DFT results

Measurements on PI3 (P63) find a formation enthalpy of -46 kJ/mol (298 K, relative to white phosphorus). We ran rev-vdW-DF2 on PI3 (space group P63cm) and found that its E$_f$ is -0.04 eV per atom.
We ran PBE on CuZnTeI (space group P3m1) and found that its E$_f$ is -0.30 eV per atom.
When MgThN2 (space group P3m1) is calculated with r2SCAN+rVV10, the E$_f$ is -1.40 eV per atom.
We ran r2SCAN+D4 on triclinic LiMo$_3$Te$_3$I (space group P$\bar{1}$, triclinic) (non-spin-polarized) and found that its E$_f$ is -0.46 eV per atom.